Simulation summary

Within optB88-vdW, Cu substituting for Ni (16-fold site) in ZrNi5 (F-43m) (1 in 20) (remark: doubtful: it includes the strain energy of another functional's geometry) is found to have a ΔE_sub of -0.24 eV.
Cr on the Mn site (Cr(Mn)) in rutile-type manganese(II) fluoride (1 in 8) was studied in PBE, where its ΔE_sub equals 0.62 eV.
Within r2SCAN, Au on the Ag site (Au(Ag)) (9-fold site) in MgYAg (P31m, no. 157) (1 in 9) is found to have a ΔE_sub of -1.41 eV.
Ge on the Ga site (Ge(Ga)) (site 2 of 5) in Ga5Al2As7 (Cm, no. 8) (1 in 15) was studied in PBEsol (remark: doubtful), where its ΔE_sub equals 1.15 eV.
Within PBEsol, C substituting for As (site 5 of 6) in InGa2As3 (P3m1) (1 in 18) (remark: doubtful: it includes the strain energy of another functional's geometry) is found to have a ΔE_sub of 2.39 eV.
Ge on the Si site (Ge(Si)) (site 4 of 4) in ordered Sn0.2Si0.8C (P3m1, no. 156) (1 in 16) was studied in LDA (remark: doubtful: it includes the strain energy of another functional's geometry), where its ΔE_sub equals 1.19 eV.
As on the Ge site (As(Ge)) (site 2 of 3) in ordered Sn0.5Ge0.5 (P3m1, no. 156) (1 in 12) was studied in LDA, where its ΔE_sub equals 0.22 eV.
Within MACE-MPA-0 (machine-learned potential), B on the Ge site (B(Ge)) in Si4GeC3 (P-43m, no. 215) (1 in 4) is found to have a ΔE_sub of -2.23 eV.
As substituting for C (site 1 of 2) in CSi3 (P3m1) (1 in 8) was studied in PBE, where its ΔE_sub equals 0.11 eV.
Within SevenNet-0 (machine-learned potential), Cl on the N site (Cl(N)) (site 3 of 3) in Zr6CN3 (R3, no. 146) (1 in 12) is found to have a ΔE_sub of 1.67 eV.
Hg on the Cu site (Hg(Cu)) (4-fold site) in Cu4SnAs10 (R3m, no. 160) (1 in 8) was studied in PET-OMAD-S (machine-learned potential), where its ΔE_sub equals 0.96 eV.
As on the S site (As(S)) (site 5 of 7) in ordered W0.5Mo0.5S1.75Te0.25 (P3m1, no. 156) (1 in 21) was studied in rVV10, where its ΔE_sub equals 2.01 eV.
Al substituting for Ge in GeSi7 (R3m) (1 in 4) was studied in PBE (remark: doubtful: it includes the strain energy of another functional's geometry), where its ΔE_sub equals 0.75 eV.
Within PBE, Te on the Sb site (Te(Sb)) (next to 1 Al and 3 B) in AlBSb2 (P3m1, no. 156) (1 in 18) (remark: doubtful: it includes the strain energy of another functional's geometry) is found to have a ΔE_sub of 0.78 eV.
Within PET-OMat-S+D3(BJ) (machine-learned potential), Pb substituting for In (site 2 of 5) in In5AlAs6 (P1) (1 in 20) is found to have a ΔE_sub of 0.97 eV.
Within SevenNet-0 (machine-learned potential), P on the N site (P(N)) (next to 1 Al and 3 Ga) in ordered Ga0.5Al0.5N (R3m, no. 160) (1 in 14) is found to have a ΔE_sub of 3.47 eV.